Calculations on an arsenic atom occupying a phosphorus lattice site in CrPS₄ (C2/m) (1 in 6) with PBEsol+DMFT yield a largest long-lived d-shell local moment in the paramagnetic state of 3.102 μ_B and a highest instantaneous on-site magnetic moment of the d electrons of 3.309 μ_B.

Calculations on a neutral tantalum vacancy in Mo₃WTaN₅ (P3m1) (40-atom cell) with optB86b-vdW yield an average DOS within approximately ±0.4 eV of the Fermi level of 0.476 states/eV per atom.